{"formula": "Mo(110), with half a layer of O in threefold hollows (2×1)", "case": "O atom (in C4H10O3P; bonded to P, and to Mo of the surface; accepting an H bond from O) of reacted BuPO3H2 (split into C4H10O3P (on Mo) and H (on O)), coverage 0.55 per nm²", "xc": "r2SCAN+rVV10", "remark": "other products may be lower", "bond length O-P [Å]": 1.53, "bond length O-Mo (to the surface) [Å]": 2.16, "hydrogen-bond length from H to its acceptor (accepted from O) [Å]": 1.88, "height above the adsorbate-free surface's top heavy atom [Å]": 0.9}
{"formula": "monoclinic HfO2", "case": "lanthanum–zirconium defect pair (La_Hf–Zr_Hf), charge +1, spin 1, about C1 symmetry, nucleus: La with 7 O at 2.31 to 2.42 Å, part of the defect, 2.34 Å from the atom with the most spin", "xc": "r2SCAN on HSE06 geometries", "net spin on the atom (in its Voronoi cell) [electrons]": 0.041}